r2SCAN gives tetragonal Ag4As3Ba (space group #123) an E_f of -0.33 eV per atom.
r2SCAN gives orthorhombic CsCuS3Zr (space group #63) an E_f of -1.50 eV per atom.
r2SCAN+U gives ZnScVO4 (space group C2/m) an E_f of -2.79 eV per atom.
r2SCAN predicts that orthorhombic GaSn5 (space group #65) has an E_f of 0.22 eV per atom.
r2SCAN predicts that Ce(AsO4)Br (space group C2/m) has an E_f of -2.19 eV per atom.
r2SCAN+rVV10 gives Ni2WSe4 (space group I-42m) an E_f of -0.34 eV per atom.
r2SCAN+rVV10 predicts that Tl2IF (space group Pnma) has an E_f of -1.30 eV per atom.
r2SCAN predicts that GaMo4Se4S4 (space group F-43m) has an E_f of -0.84 eV per atom.